Si(100)-(2×1):Cl with one Cl per dimer atom, reaction Cl* + aniline → NHPh* + HCl, lateral cell area: 1.18 nm²
functional: r2SCAN+rVV10
length of the new N-Si bond in the product: 1.72 Å

hydroxylated (-111) surface of monoclinic HfO2, bearing 2.3 terminal and 2.3 bridging OH groups per square nanometre, reaction OH* + aniline → NHPh* + H2O (surface group's replacement), 1.31 nm² slab cell
functional: r2SCAN+rVV10
zero-point vibrational energy (ZPVE) correction to the barrier height, measured from the adsorbed state: -0.09 eV
difference in zero-point energy between the transition state and the separated reactants: -0.04 eV
ZPE shift of the initial-state adsorption energy (before reaction): 0.05 eV
zero-point energy correction to the reaction energy from the separated reactants to the separated products: -0.11 eV

Co6 cluster adsorbed on clean TiC(100), lowest-energy structure found, unreacted with the surface
functional: RPBE
remark: the same calculation in r2SCAN+rVV10 missed its lab check; rests on an intact structure that is metastable against reacting with the surface
reaction energy for cluster(N) → cluster(N−1) + isolated adatom, all adsorbed: 0.75 eV
splitting energy into 4-atom + 2-atom adsorbed clusters: 1.07 eV

non-crystalline In–Ga–Zn oxide with [In]:[Ga]:[Zn] = 5:1:6, In atom (bonded to 5 O at 2.08 to 2.24 Å), quenched structure 1, no defects
functional: r2SCAN with semicore states
remark: such values missed their lab check, which had only other elements; a learned potential made the glass
quadrupole coupling constant C_Q of ¹¹⁵In: -179 MHz

vitreous SiO2, one NO molecule, at the minimum-energy site of one simulation cell, centre 2.97 Å from the closest atom of the guest-free glass, closest contact N···O = 2.87 Å
functional: PBE0-D3(BJ) on r2SCAN+rVV10 geometries
remark: not checked against measurements; a learned potential made the glass; the search can miss sites where the gas takes an electron or reacts
E_sol (vs. free gas, < 0 if bound): -0.23 eV

trigonal Ni2Al3 intermetallic (space group P-3m1), aluminum atoms randomly occupying nickel lattice sites, concentration 30% on the nickel sublattice, 12.0 per 100 sites overall, frozen ions, orientationally averaged
functional: PBEsol + Kubo-Greenwood
remark: not checked against measurements; many defects may have changed form on relaxing
residual electrical resistivity: 72.0 uOhm cm
residual electrical resistivity normalized by defect concentration: 6.0 μΩ cm per % of sites

single CuInP2S6-type layer of CuInP2S6, uniform polarization reversal at fixed lattice
functional: PBEsol in Quantum ESPRESSO on VASP's geometries
remark: not checked against measurements
switching barrier: 222.81 meV per 10-atom cell

dissociative electron attachment to gas-phase SOCl yielding SO⁻ + Cl
functional: B2GP-PLYP-D3(BJ)//ωB97X-D3(BJ)
remark: not checked against measurements
thermochemical threshold Eth(0 K): 1.19 eV

clean Si0.25Ge0.75(001)-2×1, band of the antisymmetric deformation of GeH3 bonded to Si (2 modes per cell) at the reacting site after the step GeH4(g) → GeH3* + H* (at the two atoms of one dimer (bare Si and bare Si)), 2.5 nm² cell
functional: PBEsol
remark: not checked against measurements; the product may have lower forms; rough, from few k-points
IR intensity per cell summed over both in-plane directions: 100 km/mol

gas-phase ion-pair formation e⁻ + ZnEt(CF3) → Zn(CF3)⁻ + C2H5⁺ + e⁻
functional: r2SCAN-D4//ωB97X-D3(BJ)
remark: not checked against measurements
thermochemical threshold Eth(0 K): 9.31 eV

HfO2 (polar orthorhombic Pca2₁) doped with Ba on 3.12% of the cation sublattice and charge-balanced by vacancies on 1.56% of O sites, ε = +1% (biaxial), (001) film, Hf31BaO63 SQS supercell, uniform P reversal along the tetragonal-mediated path
functional: r2SCAN+rVV10
remark: this method missed its lab check; the tetragonal structure is no minimum here, so the path may pass by others; real films switch at far lower fields
intrinsic coercive field from the maximum slope of the switching path, forward: 13.9 MV/cm
intrinsic coercive field from the maximum slope of the switching path, backward: 16.4 MV/cm

a-InGaO (In:Ga = 1:5), O atom (bonded to 3 Ga at 1.84 to 2.07 Å), quenched structure 1, no defects
functional: r2SCAN
remark: such values missed their lab check; a learned potential made the glass
C_Q(¹⁷O): -3.85 MHz
electric field gradient asymmetry parameter: 0.69

a-In-Ga-Zn-O (In:Ga:Zn = 1:3:6) containing an Cl_i defect, EF = E_CBM, with respect to ½Cl2, site geometry at charge -1: chloride ion, d(Cl–Zn) = 2.37 and 2.38 Å
functional: DD-PBE0
remark: a learned potential made the glass; not checked against measurements; one site in one model
E_f (q = -1): -1.81 eV

a-InGaO (In:Ga = 1:2), O atom (bonded to 3 Ga; 3.84 Å from the defect) at interstitial H (charge -1; as a hydroxyl; nearest metals In at 2.6 Å, In at 2.8 Å, Ga at 2.9 Å, Ga at 3.0 Å and Ga at 3.4 Å)
functional: r2SCAN
remark: not checked against measurements; a learned potential made the glass; metals trap two of the electrons, and in HSE06 such forms are almost never as stable as charge +1; without the cell's charged background, about 0.2 eV higher per unit of positive charge; with the core hole its sign may differ
ΔEB(O 1s, initial state) with respect to the pristine-film O average: -0.48 eV
change in the atom's initial-state O 1s binding energy on introducing the defect: -0.03 eV

bare amorphous InGaZnO4 substrate, C atom (bonded to 3 H and N; one of 6 alike) of intact adsorbed SiH(NMe2)3, surface coverage 0.86 nm⁻²
functional: r2SCAN ΔSCF on r2SCAN+rVV10 geometries
remark: its lab check passed, but had no case like this; one small patch, and a learned potential made the glass; at best metastable, as a reacted form is lower; a bond of the surface opens
C 1s core ionization energy (relative to the vacuum level of the surface with no adsorbate, calibrated using one experimental peak): 291.40 eV

non-crystalline In–Ga–Zn oxide with [In]:[Ga]:[Zn] = 1:1:4, O atom (bonded to 1 In and 2 Zn; 2.75 Å from the defect) at interstitial H (charge +1; as a hydroxyl; nearest metals Ga at 2.5 Å, Zn at 2.5 Å, Zn at 2.6 Å, Zn at 2.7 Å and In at 2.8 Å)
functional: r2SCAN
remark: such values missed their lab check; a learned potential made the glass
C_Q(¹⁷O): 4.65 MHz
electric field gradient asymmetry parameter: 0.45

elementary step Mo(C2H4)I3* + * → MoI3* + C2H4* on Mo(110)
functional: r2SCAN+rVV10//rev-vdW-DF2
remark: the same calculation in rev-vdW-DF2 missed its lab check; the barrier may be far too high, as the path may not begin at the reactant's lowest pose; only an estimate, as no saddle converged
intrinsic activation energy of the surface step, from the adsorbed reactant: 0.67 eV

reaction FeO(OH)(g) + e⁻ → FeO⁺(g) + OH⁻(g) + e⁻
functional: B2GP-PLYP-D3(BJ)//ωB97X-D3(BJ)
remark: not checked against measurements; a ground state's spin is unsure
thermochemical threshold Eth(0 K): 10.57 eV

non-crystalline In–Ga–Zn oxide with [In]:[Ga]:[Zn] = 3:1:1, O atom (bonded to 3 In and 1 Zn; 3.74 Å from the defect) at interstitial H (charge +1; as a hydroxyl; nearest metals In at 2.5 Å, Zn at 2.6 Å, In at 2.8 Å, In at 2.8 Å and Zn at 2.8 Å)
functional: HSE06 on r2SCAN geometries
remark: such values missed their lab check; a learned potential made the glass; includes a lasting rearrangement of the glass
C_Q(¹⁷O): -2.32 MHz

unsupported 4-cation-layer ZrO2 (001) slab cleaved from the centrosymmetric orthorhombic Pbcn phase, Miller indices referred to a 5.0 × 5.6 × 5.2 Å cell, clean surface
functional: r2SCAN+rVV10
remark: not checked against measurements; the Pbcn crystal isn't quite a minimum; the film left that phase as it relaxed, and what it became depends on the search
average Bader charge per cation in cation layer 1 from each surface, both sides averaged: 2.60 e
average Bader charge per cation in cation layer 2 from each surface, both sides averaged: 2.65 e

4H-SiC (space group P63mc), C–H defect pair (C_i–H_i), 4H polytype, charge -1, C1 symmetry, local vibrational mode: the 7th highest of 7 found about its light atoms, in a phonon gap
functional: r2SCAN
remark: further local modes may be missing
fractional contribution to the mode kinetic energy from a C atom in the neighbourhood of the defect: 0.28
fraction of the mode's kinetic energy on one C atom 1.46 Å from the defect C atom: 0.15
fraction of the mode's kinetic energy localized on the defect's C atom: 0.12
fraction of the mode's kinetic energy on a Si atom 1.84 Å from the defect's C atom: 0.12
fractional contribution to the mode kinetic energy from a Si atom in the neighbourhood of the defect: 0.07

N on O's site in amorphous In-Ga-Zn oxide (In:Ga:Zn = 2:2:1), at an O site originally bonded to Zn at 1.91 Å, In at 2.14 Å, In at 2.18 Å, In at 2.25 Å
functional: HSE06
remark: a learned potential made the glass; not checked against measurements, and a related check on crystals missed; one site in one model
(+1/-1) defect level above the top of the valence band: 1.87 eV

gaseous ZrCpH2⁻, triplet, anion of: (cyclopentadienyl)dihydridozirconium
functional: ωB97X-D3(BJ)
Zr Hirshfeld charge: 0.04 e
Hirshfeld charge on the Cp ligand: -0.47 e
lowest Hirshfeld charge of any monatomic H ligand on the Zr centre: -0.29 e
highest Hirshfeld atomic charge of a terminal hydrogen bound to the central zirconium: -0.27 e
Hirshfeld spin population on the Zr atom: 1.55
integrated spin density on the cyclopentadienyl moiety (Hirshfeld partitioning): 0.41

reaction Co(Cp)* → Co(cyclo[CCHCHCHCH])* + H* on Si-terminated CoSi2(111) precovered with 2.0 Co(Cp) per nm², simulation cell of 1.49 nm² in the surface plane
functional: harmonic transition-state theory on RPBE//rev-vdW-DF2
remark: only an estimate, as no saddle converged
log10 of the forward rate constant in s⁻¹ at 200 °C: -8.9
log10 of the forward rate constant in s⁻¹ at 300 °C: -5.1
log10 of the forward rate constant in s⁻¹ at 400 °C: -2.4
log10 of the reverse reaction rate per site in s⁻¹ at unit coverages and 300 °C: -0.7